Calculated properties

fluorine incorporated in place of oxygen in an amorphous oxide of In, Ga and Zn in the atomic ratio 2:3:1 (at an O site originally bonded to Ga at 1.86 Å, In at 2.05 Å, Ga at 2.23 Å, Fermi level at the conduction band minimum, against ½F2 and ½O2) was studied in HSE06 (relaxed in HSE06) (remark: a learned potential made the glass; not checked against measurements; one site in one model; may include the glass's own relaxation), where its energy required to form the defect in charge state +1 equals -0.50 eV and its energy required to form the defect in charge state -1 equals -0.36 eV.
Within r²SCAN+rVV10//rev-vdW-DF2, Al(Me-amd)Cl adsorbed on Al-terminated RuAl(100) (Me-amd: N,N'-dimethylacetamidinate) (remark: the same calculation in rev-vdW-DF2 missed its lab check) is found to have an energy of formation from Al(s), CH₄(g), NH₃(g), HCl(g) and H₂(g) of 1.63 eV.
CHNH2 adsorbed on Mo/Si-terminated tetragonal MoSi2(110) was studied in r²SCAN+rVV10//rev-vdW-DF2 (remark: the same calculation in rev-vdW-DF2 missed its lab check), where its E_form (ref. CH₄(g), NH₃(g), H₂(g)) equals 0.94 eV.
fluorine incorporated in place of oxygen in an amorphous oxide of In, Ga and Zn in the atomic ratio 1:3:6 (at an O site originally bonded to Ga at 1.84 Å, Zn at 1.99 Å, Zn at 2.01 Å, Zn at 2.07 Å, Fermi level at the conduction band minimum, against ½F2 and ½O2) was studied in DD-PBE0 (remark: a learned potential made the glass; not checked against measurements; one site in one model), where its energy required to form the defect in charge state +1 equals -0.15 eV and its energy required to form the defect in charge state -1 equals 0.09 eV.
CHC adsorbed on the (110) facet of Mo₅Si₃ with Si as the terminating layer was studied in rev-vdW-DF2 (remark: this method missed its lab check), where its formation energy (reference species: CH₄(g), H₂(g)) equals 2.77 eV.
Within rev-vdW-DF2, Ti(CH3C(CH3)O) adsorbed on Si-terminated C54-TiSi2(111) (remark: this method missed its lab check) is found to have a formation energy w.r.t. Ti(s) + CH₄(g) + H₂O(g) + H₂(g) of 0.64 eV.
Within RPBE//rev-vdW-DF2, CH₃NC/Cu(111) (remark: the same calculation in rev-vdW-DF2 missed its lab check) is found to have an E_form (ref. CH₄(g), NH₃(g), H₂(g)) of 3.96 eV.
Within r²SCAN+rVV10//rev-vdW-DF2, (CH₃)₃CNH adsorbed on the (110) facet of Mo₃Si with Si as the terminating layer (remark: the same calculation in rev-vdW-DF2 missed its lab check) is found to have an E_form (ref. CH₄(g), NH₃(g), H₂(g)) of 1.83 eV.
interstitial F in amorphous In-Ga-Zn-O with an In:Ga:Zn atomic ratio of 1:1:4 (at a site where it rests at charge -1 as a fluoride ion, with F bonded to Zn at 2.06 Å, In at 2.16 Å, Zn at 2.48 Å, Fermi level at the conduction band minimum, against ½F2) was studied in HSE06 (relaxed in HSE06) (remark: a learned potential made the glass; not checked against measurements; one site in one model), where its energy required to form the defect in charge state -1 equals -3.43 eV.
AlF₂ adsorbed on the (110) facet of Al₃Ta with Al as the terminating layer was studied in optB88-vdW//rev-vdW-DF2 (remark: the same calculation in rev-vdW-DF2 missed its lab check), where its formation energy relative to Al(s), HF(g) and H₂(g) equals -3.85 eV.
Within r²SCAN+rVV10//rev-vdW-DF2, NH₂NH on NH/Ru(0001) at a precoverage of 5.9 NH/nm² (1.02 nm² cell) (remark: the same calculation in rev-vdW-DF2 missed its lab check on clean surfaces) is found to have a formation energy (reference species: NH₃(g), H₂(g)) of 0.63 eV and an adsorption energy penalty vs. the clean surface (positive = weaker binding) of 0.58 eV.
Rh(CH3C(O)CHC(CH2)O)(acac)2 adsorbed on Rh(111) (acac: acetylacetonate) was studied in rev-vdW-DF2 (remark: this method missed its lab check), where its formation energy w.r.t. Rh(s) + CH₄(g) + H₂O(g) + H₂(g) equals 13.60 eV.
Within RPBE//rev-vdW-DF2, atomic Si adsorbed on Ni/Si-terminated NiSi(111) precovered with 2.6 Si per nm² (1.54 nm² cell) (remark: the same calculation in rev-vdW-DF2 missed its lab check on clean surfaces) is found to have a formation energy (reference species: SiH₄(g), H₂(g)) of 0.37 eV.
SiBr₃/Mo(321) was studied in RPBE//rev-vdW-DF2 (remark: the same calculation in rev-vdW-DF2 missed its lab check; some starts fell apart, so it may be short-lived), where its E_form (ref. HBr(g), SiH₄(g), H₂(g)) equals -2.72 eV.
Ta(N(CH₃)₂)3 adsorbed on the Si-terminated TaSi₂(10-12) surface was studied in RPBE//rev-vdW-DF2 (remark: the same calculation in rev-vdW-DF2 missed its lab check), where its formation energy w.r.t. Ta(s) + CH₄(g) + NH₃(g) + H₂(g) equals 5.60 eV.
Within rev-vdW-DF2, adsorbed Ni(PF₃)₃ on Al/Ni-terminated NiAl(110) (remark: this method missed its lab check) is found to have a formation energy w.r.t. Ni(s) + HF(g) + PH₃(g) + H₂(g) of -6.72 eV.